Ziman's formula (on r2SCAN's electron-phonon coupling, with PBEsol's spin-orbit correction) gives ordered Hf0.5Zr0.5Al3 (space group P4/mmm) (spin-orbit: if heavy) a (1/ρ)(dρ/dT) of the phonon-limited resistivity at 300 K in r2SCAN with any SOC correction of 0.395 % per K.
Ziman's formula (on r2SCAN's electron-phonon coupling, with PBEsol's spin-orbit correction) predicts that CaIrSi (space group P4/nmm) (spin-orbit: if heavy) has a (1/ρ)(dρ/dT) of the phonon-limited resistivity at 300 K in r2SCAN with any SOC correction of 0.382 % per K.
Ziman's formula (on r2SCAN's electron-phonon coupling, with PBEsol's spin-orbit correction) predicts that AcCd2Al2 (space group I4/mmm) (spin-orbit: if heavy) has a (1/ρ)(dρ/dT) of the phonon-limited resistivity at 300 K in r2SCAN with any SOC correction of 0.361 % per K.
Ziman's formula (on r2SCAN's electron-phonon coupling, with PBEsol's spin-orbit correction) gives Lu2SbTe (space group R-3m) (spin-orbit: if heavy) a (1/ρ)(dρ/dT) of the phonon-limited resistivity at 300 K in r2SCAN with any SOC correction of 0.344 % per K.
Ziman's formula (on r2SCAN's electron-phonon coupling, with PBEsol's spin-orbit correction) predicts that L21 MgNi2Sn (spin-orbit: if heavy) has a (1/ρ)(dρ/dT) of the phonon-limited resistivity at 300 K in r2SCAN with any SOC correction of 0.352 % per K.
Ziman's formula (on r2SCAN's electron-phonon coupling, with PBEsol's spin-orbit correction) predicts that ZrSi2-type hafnium disilicide (spin-orbit: if heavy) has a (1/ρ)(dρ/dT) of the phonon-limited resistivity at 300 K in r2SCAN with any SOC correction of 0.401 % per K.
Ziman's formula (on r2SCAN's electron-phonon coupling, with PBEsol's spin-orbit correction) gives HfBeSi (space group P63/mmc) (spin-orbit: if heavy) a (1/ρ)(dρ/dT) of the phonon-limited resistivity at 300 K in r2SCAN with any SOC correction of 0.426 % per K.
Ziman's formula (on r2SCAN's electron-phonon coupling, with PBEsol's spin-orbit correction) predicts that HfTiB2 (space group Pmc21) (spin-orbit: if heavy) has a (1/ρ)(dρ/dT) of the phonon-limited resistivity at 300 K in r2SCAN with any SOC correction of 0.433 % per K.